First-principles data

With HSE06, we obtain for ZnAlAsSe (Pmn2_1) a calculated direct band gap of 2.54 eV and a calculated Eg^SOC of 2.47 eV.
Calculations on RbTlS2 (I4/mcm) with HSE06 yield a calculated direct band gap of 2.36 eV and a calculated Eg^SOC of 2.34 eV.
With HSE06, we obtain for TlCuHfTe3 (Cmcm) a calculated direct band gap of 0.48 eV.
With HSE06, we obtain for LiCaPbInSe4 (Imma) a calculated direct band gap of 1.05 eV.